Computed values

[transition-state theory on HSE06-D3(BJ)//r²SCAN+rVV10] amorphous SiO2 (4.1 OH/nm²), etch step (*O)2SiF2 + HF(g) → (*O)SiF3 + *OH (HF breaking the Si-O back bond), one Si at the site coordinated before the step to F at 1.58 and 1.58 Å and O at 1.59 and 1.61 Å, 1.45 nm² simulation cell (remark: r2SCAN+rVV10 missed its lab check on barriers; one patch of a glass that a learned potential made; one site of one small amorphous model; the surface is metastable, as it has a lower form): log10 of the rate constant of crossing the barrier in s⁻¹ (from the adsorbed state, 25 °C) = -5.7, log10 of the rate constant of crossing the barrier in s⁻¹ (from the adsorbed state, 250 °C) = 2.0, log10 of the rate constant of crossing the barrier in s⁻¹ (from the adsorbed state, 600 °C) = 6.1